DFT results

Crystal & Space group & Functional & Result \\
\hline
Ca2MgN & R-3m & r2SCAN meta-GGA & magnitude of CQ(Mg) 1.24 MHz; highest NQR transition frequency for Mg 0.372 MHz; electric field gradient Vzz at N 1.43 ×10²¹ V/m²; quadrupole asymmetry parameter for nitrogen 0.00; magnitude of CQ(N) 0.706 MHz; highest NQR transition frequency for N 0.529 MHz \\
In2Pd2Sr & #129 & r2SCAN meta-GGA & mean atomic volume 23.5 Å^3/atom \\
TiCe2K3Se6 & #12 & HSE06 hybrid DFT & computed band-gap energy 2.14 eV \\
InBeRbF4 & #11 & r2SCAN meta-GGA & distance between the nearest beryllium and fluorine atoms 1.55 Å; distance between the nearest indium and fluorine atoms 2.33 Å; distance between the nearest rubidium and fluorine atoms 2.80 Å \\
Cu2NiBS4 & I-4 & r2SCAN meta-GGA & quadrupole asymmetry parameter for sulfur 0.36; magnitude of CQ(S) 12.0 MHz; highest NQR transition frequency for S 6.13 MHz \\
Rb3Sb2Br9 & P-3m1 & r2SCAN+rVV10 & pressure coefficient of the band gap dE_g/dP -115 meV/GPa; computed volume deformation potential of the band gap aV 1.88 eV; computed volume deformation potential of the minimum direct band gap 1.88 eV; K 16.4 GPa \\
BiBS3O12 & #15 & r2SCAN shifted to the HSE06 gap + spin-orbit coupling & threshold energy for direct absorption of 1 per micrometer 4.99 eV; computed optical absorption onset relative to Eg 0.02 eV; threshold energy for direct absorption of 10 per micrometer 5.07 eV; α at 589 nm (direct transitions only) 0.00 per μm; ideal PCE at 0.5 μm absorber thickness (direct transitions only) 0.0 % \\
SnNi4La2P3 & #115 & r2SCAN meta-GGA & interband ε2 at 3 eV 11; interband ε2 at 5 eV 8.9 \\
ilesite (MnSO4·4H2O) & - & r2SCAN+U+rVV10 & per-atom electron population of the occupied O(2p) states 5.0; VBM-referenced center of mass of the occupied O 2p partial DOS -4.53 eV \\
Ca3SiN3F & #15 & r2SCAN meta-GGA & elastic stiffness constant C11 171 GPa; elastic stiffness constant C12 41.2 GPa; elastic stiffness constant C13 69.8 GPa; elastic stiffness constant C22 190 GPa; elastic stiffness constant C23 37.3 GPa; elastic stiffness constant C33 221 GPa \\
K2HgSnO4 & C2 & r2SCAN meta-GGA & hole effective mass at 5° from the a axis 1.8 m_e; hole effective mass along the b axis 2.5 m_e; effective mass of holes at 5° to the ab-plane normal 6.1 m_e \\
Ga3ZnY2 & #156 & r2SCAN meta-GGA & computed band-gap energy 0.00 eV \\
AlMg2Sr & #63 & r2SCAN meta-GGA & elastic stiffness constant C11 71.5 GPa; elastic stiffness constant C12 22.6 GPa; elastic stiffness constant C13 29.7 GPa; elastic stiffness constant C22 63.3 GPa; elastic stiffness constant C23 8.2 GPa; elastic stiffness constant C33 52.4 GPa \\
CdCa2SrF8 & #47 & r2SCAN meta-GGA & computed band-gap energy 5.89 eV \\
Zn2Au2PdLa & #65 & r2SCAN meta-GGA & magnitude of CQ(Pd) 150 MHz; highest NQR transition frequency for Pd 44.9 MHz; electric field gradient Vzz at Zn 5.81 ×10²¹ V/m²; quadrupole asymmetry parameter for zinc 0.16; magnitude of CQ(Zn) 17.1 MHz; highest NQR transition frequency for Zn 5.12 MHz \\
La6Sb3P2Te & #12 & r2SCAN+rVV10 & electric field gradient Vzz at P -0.45 ×10²¹ V/m²; quadrupole asymmetry parameter for phosphorus 0.41; electric field gradient Vzz at Te -2.45 ×10²¹ V/m²; quadrupole asymmetry parameter for tellurium 0.49 \\
Hg2KRb2F7 & #139 & r2SCAN meta-GGA & average electron effective mass 0.55 m_e \\
Zn2Ba3Ge4 & #12 & r2SCAN meta-GGA & real relative permittivity (n² − k²) at 633 nm 8.1; imaginary part of the dielectric function at 633 nm 16 \\
RbMgBrCl2 & P4/mmm & r2SCAN+rVV10 & electron density-of-states effective mass 0.36 m_e; Nc at 300 K 5.4e+18 per cm³; splitting between the lowest and second-lowest conduction bands 1.33 eV; effective mass of a hole (m*h) 1.6 m_e; density of states effective mass of holes 3.6 m_e; effective DOS Nv (T = 300 K) 1.7e+20 per cm³ \\
Pd2AuIn4 & R-3m & r2SCAN meta-GGA & mean atomic volume 21.6 Å^3/atom \\
TaUPbS6 & #163 & r2SCAN+rVV10 & energy above the ground-state hull 51 meV atom⁻¹; cohesive energy (E_coh) 5.12 eV per atom; crystal density 6.00 g/cm^3; formation energy E_f calculated with spin–orbit coupling (SOC) -1.113 eV per atom \\
ReF5 & #15 & r2SCAN+rVV10 & mean atomic volume 13.0 Å^3/atom \\
Sn3Bi2Te6 & #160 & r2SCAN+rVV10 & average Bader charge of Bi 0.70 e; average Bader charge of Sn 0.61 e; average Bader charge of Te -0.54 e \\
C16H13ClINO & #2 & r2SCAN+rVV10 & effective electron mass at 15° to the a direction 2.9 m_e; electron effective mass along a direction 23° from [1−1−1] 6.2 m_e; electron effective mass along a direction 20° from [01−1] 20 m_e \\
Al6Ir5Fe & #65 & r2SCAN meta-GGA & optical absorption per unit volume of a small spherical particle in water between 400 and 700 nm 15 μm²/μm³; optical absorption per unit volume of a small spherical particle in water between 700 and 1350 nm 8.0 μm²/μm³ \\
MoFeCa2O6 & #12 & r2SCAN+U & crystal density 4.63 g/cm^3 \\
Y5GeTe5 & C2/m & r2SCAN+rVV10 & computed band-gap energy 0.00 eV \\
Li2SrNbF8 & I-4 & r2SCAN meta-GGA & total magnetic moment per atom 0.08 μB/atom \\
AlCu2TeSe2 & #36 & r2SCAN meta-GGA & Cu 3d contribution to N(EF) in states per eV per Cu atom 0.59; Al 3p contribution to N(EF) in states per eV per Al atom 0.060; Te 5s contribution to N(EF) in states per eV per Te atom 0.009; Te 5p contribution to N(EF) in states per eV per Te atom 0.52; Se 4p contribution to N(EF) in states per eV per Se atom 0.63 \\
ScCuCsF6 & #74 & r2SCAN+U & distance between the nearest copper and fluorine atoms 1.89 Å; distance between the nearest scandium and fluorine atoms 2.00 Å; distance between the nearest cesium and fluorine atoms 3.18 Å \\
FeHf3Sc3Te2 & #38 & r2SCAN meta-GGA & compression modulus 92 GPa \\
Sn5BF13 & #14 & r2SCAN+rVV10 & mean Bader atomic volume of tin 22.9 Å3; mean Bader atomic volume of boron 1.0 Å3; mean Bader atomic volume of fluorine 14.6 Å3 \\